compound & space group & system & method & remark & result \\
\hline
Zr$_2$BN & Cmcm & - & r2SCAN & - & incompressibility 210 GPa \\
InRe$_3$N$_6$ & P6$_3$22 & - & HSE06 & - & calculated minimum direct band gap 1.08 eV; calculated energy gap including spin-orbit interaction 1.05 eV \\
Ca$_3$Fe$_2$Te$_2$O$_{12}$ & I4$_1$/acd & (100) surface plane & r2SCAN & may be polar & surface energy σ 1.04 J/m² \\
Cu$_3$VSe$_2$S$_2$ & Cmm2 & - & r2SCANh & - & volume 20.7 Å3/atom \\